DFT results

With RPBE, we obtain for SiO₂ in P3₁21, trigonal (α-quartz structure, uniaxial tension along [0001], all other stress components relaxed) a true stress at 27.5% tensile strain of 41.6 GPa, a true stress at 30% tensile strain of 46.4 GPa, a true stress at 32.5% tensile strain of 51.2 GPa, a true stress at 35% tensile strain of 55.8 GPa, a true stress at 37.5% tensile strain of 60.3 GPa and a true stress at 40% tensile strain of 64.4 GPa.
Calculations on the C_Al defect in 2H-AlN (q = -2, S = 1/2, approximate Cs symmetry) with HSE (remark: this charge is never the stable one) yield a total spin population on the Al atoms of 0.09 electrons, a total spin population on the C atoms of 0.70 electrons and a total spin population on the N atoms of 0.21 electrons.
Calculations on O-site vacancy in amorphous quaternary In–Ga–Zn–O, In:Ga:Zn = 4:2:3 (mean over sites, Fermi level at the conduction band minimum, against ½O₂) with HSE (remark: a learned potential made the glass; not checked against measurements; some of its traps are shallow in r2SCAN, and may ionise in a larger cell) yield a defect formation energy E^f[X^q] for q = 0 of 3.44 eV.
Calculations on the gas-phase reaction [Zn(NMe2)2]2 → 2 Zn(NMe2)2 with a collision-limit estimate on CCSD(T)//PBE0-D3(BJ) (remark: not checked against measurements) yield a log10 of the upper-bound first-order rate constant (s⁻¹) in the high-pressure limit at 200 °C of 0.3, a log10 of the upper-bound first-order rate constant (s⁻¹) in the high-pressure limit at 300 °C of 3.5 and a log10 of the upper-bound first-order rate constant (s⁻¹) in the high-pressure limit at 400 °C of 5.8.